Calculated properties

formula & system & method & remark & quadrupole coupling C_Q of ¹¹⁵In [MHz] \\
\hline
amorphous InGaZnO$_4$ & In atom (bonded to 5 O; to 6 O without the defect; 3.67 Å from the defect) at interstitial H (charge -1; as a hydroxyl; nearest metals Ga at 2.5 Å, Ga at 2.7 Å, In at 2.7 Å, Zn at 2.7 Å and Ga at 2.8 Å) & LAK on r2SCAN geometries & such values missed their lab check, which had only other elements; a learned potential made the glass; it may ionize in a larger cell; metals trap two of the electrons, and in HSE06 such forms are almost never as stable as charge +1; includes a lasting rearrangement of the glass & 311 \\